* Ti2Ni2Sn (P42/mnm): r2SCAN volume-normalized absorption cross section of a small nanosphere in water (400–700 nm) 12 μm²/μm³, volume-normalized absorption cross section of a small nanosphere in water (700–1350 nm) 3.3 μm²/μm³
* KEuPd$_4$ (F$\bar{4}$3m): r2SCAN volume-normalized absorption cross section of a small nanosphere in water (400–700 nm) 20 μm²/μm³, volume-normalized absorption cross section of a small nanosphere in water (700–1350 nm) 5.1 μm²/μm³
* Sc$_2$TiIr$_3$ (P4/mmm): r2SCAN volume-normalized absorption cross section of a small nanosphere in water (400–700 nm) 13 μm²/μm³, volume-normalized absorption cross section of a small nanosphere in water (700–1350 nm) 3.7 μm²/μm³
* Zr4AlC2 (Cmcm): r2SCAN volume-normalized absorption cross section of a small nanosphere in water (400–700 nm) 14 μm²/μm³, volume-normalized absorption cross section of a small nanosphere in water (700–1350 nm) 7.0 μm²/μm³
* TaIr2Pd (P4/mmm): r2SCAN volume-normalized absorption cross section of a small nanosphere in water (400–700 nm) 6.1 μm²/μm³, volume-normalized absorption cross section of a small nanosphere in water (700–1350 nm) 3.4 μm²/μm³
* Y$_5$Au$_2$Si$_2$ (Cmce): r2SCAN volume-normalized absorption cross section of a small nanosphere in water (400–700 nm) 21 μm²/μm³, volume-normalized absorption cross section of a small nanosphere in water (700–1350 nm) 7.1 μm²/μm³
* UCuP2 (I4/mmm): r2SCAN volume-normalized absorption cross section of a small nanosphere in water (400–700 nm) 13 μm²/μm³, volume-normalized absorption cross section of a small nanosphere in water (700–1350 nm) 4.9 μm²/μm³
* CaCoNiAs2 (I-4m2): r2SCAN volume-normalized absorption cross section of a small nanosphere in water (400–700 nm) 23 μm²/μm³, volume-normalized absorption cross section of a small nanosphere in water (700–1350 nm) 6.2 μm²/μm³
* BiIn$_2$S$_4$ (Imma): r2SCAN+rVV10 volume-normalized absorption cross section of a small nanosphere in water (400–700 nm) 4.9 μm²/μm³, volume-normalized absorption cross section of a small nanosphere in water (700–1350 nm) 10 μm²/μm³
* AuGeSb (C2): r2SCAN+rVV10 volume-normalized absorption cross section of a small nanosphere in water (400–700 nm) 7.7 μm²/μm³, volume-normalized absorption cross section of a small nanosphere in water (700–1350 nm) 1.7 μm²/μm³
* Mg$_4$AgIn$_5$ (P4/mmm): r2SCAN volume-normalized absorption cross section of a small nanosphere in water (400–700 nm) 5.9 μm²/μm³, volume-normalized absorption cross section of a small nanosphere in water (700–1350 nm) 2.7 μm²/μm³
* La2PdPt3P4 (P-4m2): r2SCAN volume-normalized absorption cross section of a small nanosphere in water (400–700 nm) 15 μm²/μm³, volume-normalized absorption cross section of a small nanosphere in water (700–1350 nm) 7.6 μm²/μm³
* ScAgAuAl (F$\bar{4}$3m): r2SCAN volume-normalized absorption cross section of a small nanosphere in water (400–700 nm) 19 μm²/μm³, volume-normalized absorption cross section of a small nanosphere in water (700–1350 nm) 5.0 μm²/μm³
* CuMn4S8 (F-43m): r2SCAN volume-normalized absorption cross section of a small nanosphere in water (400–700 nm) 16 μm²/μm³, volume-normalized absorption cross section of a small nanosphere in water (700–1350 nm) 5.8 μm²/μm³
* Pd$_3$AgAu$_4$ (I4/mmm): r2SCAN volume-normalized absorption cross section of a small nanosphere in water (400–700 nm) 21 μm²/μm³, volume-normalized absorption cross section of a small nanosphere in water (700–1350 nm) 5.0 μm²/μm³
* Hf4Rh7Sn6 (Im-3m): r2SCAN volume-normalized absorption cross section of a small nanosphere in water (400–700 nm) 12 μm²/μm³, volume-normalized absorption cross section of a small nanosphere in water (700–1350 nm) 2.9 μm²/μm³